cubic InHgBa₂ (Fm-3m); DFT-LDA; formation energy from the elements -0.52 eV per atom
Rh3Ir (Pm-3m); TPSS; formation energy from the elements -0.01 eV per atom
tetragonal V₂SiO₅ (I4₁/amd); GGA-PBEsol; formation energy from the elements -2.47 eV per atom
tetragonal TaCdN₂ (I4₁/amd); r2SCAN+SOC (remark: doubtful: it includes the strain energy of another functional's geometry); formation energy from the elements -0.23 eV per atom